Calculated properties

According to PW91, a Hf substitutional on Mn (Hf<sub>Mn</sub>) in Mn<sub>6</sub>FeCu [Pm-3] (doped with 16.7% hafnium) has a D(E) averaged from about 0.4 eV below to about 0.4 eV above E<sub>F</sub> of 1.318 states/eV per atom, a DOS spin polarization near E<sub>F</sub> of 5.04 %, a total spin magnetic moment of the cell of 4.385 μB and a maximum site-projected spin moment of 1.473 μB. At the GGA-PBEsol level, a Sb substitutional on Sn (Sb<sub>Sn</sub>) (next to 3 Ge and 1 Si) in SnGeSi [P1] (1-in-8 replacement) shows a length of lattice vector a of 4.173 Å, a b-axis lattice constant of 7.260 Å, a lattice parameter c of 10.97 Å, an average of the 4 shortest interatomic distances from the doping site of 2.688 Å and a relative variation of the volume per atom of 0.808 %. According to PET-OMAD-S (machine-learned potential), a Ta substitutional on Ti (Ta<sub>Ti</sub>) (3-fold site) in Ti<sub>3</sub>W<sub>3</sub>Al<sub>2</sub>C<sub>4</sub> [P-3m1] (1-in-12 replacement) has a substitution energy of 0.76 eV. According to GGA-PBEsol, ZnSiO<sub>3</sub>(100) surface [C2/m] (11.8 Å thin film) has an average nearest-neighbour interatomic distance of 1.812 Å, a slab thickness between the outermost nuclei of 11.13 Å and a shortest interatomic distance of 1.648 Å. At the PBE+D3(BJ) level, an isolated sheet of SnSSe [P2/m] (N = 2 layers) shows an ionisation energy of 6.08 eV. At the r²SCAN level, an isolated sheet of Ti<sub>2</sub>N<sub>2</sub>ClBr (remark: doubtful) shows an ionisation energy of 6.53 eV. At the GGA-PBEsol level, a P substitutional on C (P<sub>C</sub>) (next to 3 Si and 1 Sn) in SnSi<sub>3</sub>C<sub>2</sub>Ge<sub>2</sub> [Pm] (doped with 12.5% phosphorus) shows a length of lattice vector a of 5.095 Å, a b-axis lattice constant of 3.679 Å, a lattice parameter c of 7.267 Å, an average of the 4 shortest interatomic distances from the doping site of 2.381 Å and a relative variation of the volume per atom of 3.439 %. At the HSE level, a thin film exposing the (0001) face of Al<sub>2</sub>O<sub>3</sub> (thickness ~9 Å, Ga replacing the outermost Al atoms) shows a CBM depth below vacuum of 1.94 eV. According to MACE-MPA-0 (machine-learned potential), AgTeSe2 [I4/mmm] has a Debye characteristic temperature from elastic data of 212.1 K. According to SevenNet-l3i5 (machine-learned potential), the (111) surface of L12 TiCo3 [Pm-3m] (6.1 Å film) has a surface energy per unit area of 1.77 J/m2. At the AM05 level, Li2MgHg [P4/mmm] shows a D(E) averaged from about 0.4 eV below to about 0.4 eV above E<sub>F</sub> of 0.366 states/eV per atom, a Hill-averaged shear modulus G<sub>H</sub> of 19.90 GPa, a Young's modulus (Voigt–Reuss–Hill average) of 49.50 GPa, a polycrystalline Poisson's ratio ν (Hill average) of 0.244, a polycrystalline longitudinal sound velocity of 3.317 km/s and a transverse wave speed c<sub>T</sub> in a polycrystalline solid of 1.931 km/s. At the GGA-PBEsol level, body-centered cubic Ba shows a D(E) averaged from about 0.4 eV below to about 0.4 eV above E<sub>F</sub> of 1.402 states/eV per atom, a Hill-averaged shear modulus G<sub>H</sub> of 6.32 GPa, a Young's modulus (Voigt–Reuss–Hill average) of 15.44 GPa, an elastic stiffness c11 of 12.73 GPa, an elastic stiffness c12 of 7.50 GPa and an elastic stiffness c44 of 11.23 GPa. Experimentally, Ba (Im-3m) has a shear modulus of 4.86 GPa (bcc, 298 K, annealed), a Young's modulus of 12.7 GPa (bcc), a C11 of 12.6 GPa (single crystal), a C12 of 8 GPa (single crystal) and a C44 of 10 GPa (bcc).